First-principles data

Within r2SCAN+U, eskolaite (chromia) is found to have a density of 5.20 g/cm³ and an energy above competing phases of -171 meV/atom. Measurements on Cr2O3 (R-3c) find a density of 5.21 g/cm³ (eskolaite, 298 K).